Computed values

Ga1 In2 Zr1 in I4/mmm, pressure: 1.5 GPa
functional: DFT-r2SCAN
remark: without LO-TO splitting
highest-frequency Γ mode without LO–TO splitting: 196 1/cm

YPd2Ge2 in I4/mmm, +1% uniaxial strain along [100]
functional: PET-OMat-S (machine-learned potential)
remark: without LO-TO splitting
highest-frequency Γ mode without LO–TO splitting: 255 1/cm